Calculated properties

Calculations on the reaction Ru(tmm)(CO)3 → Ru(tmm)(CO)2* + CO (Ru(tmm)(CO)3 = tricarbonyl(trimethylenemethane)ruthenium) at a full inhibitor layer of (dimethylamino)trimethylsilane (bound by SiMe3(NMe2) → SiC4H12N* + CH3*; 0.9 per nm²) on bare a-Al2O3 (1.11 nm² cell, gas at 10 Pa) with transition-state theory on HSE06-D3(BJ)//r²SCAN+rVV10 (remark: not checked against measurements; an unconfirmed saddle; one patch of a glass that a learned potential made; with estimated vibrations) yield an Arrhenius E_a of the reaction from the adsorbed state at 250 °C of 1.73 eV, a log10 of the surface reaction rate constant relative to the adsorbed state, k in s⁻¹, T = 250 °C of -3.7, a log10 k_r (reverse reaction, k_r in s⁻¹) at 250 °C of 8.9 and a log10 of the reactive sticking probability at 250 °C of -12.6.